[rev-vdW-DF2] Si2Cl6 adsorbed on bare W(110), coverage 0.88 per nm², intact (remark: at best metastable, as a reacted form is lower in r2SCAN+rVV10): d_min(Cl_ads-W_surf) = 2.74 Å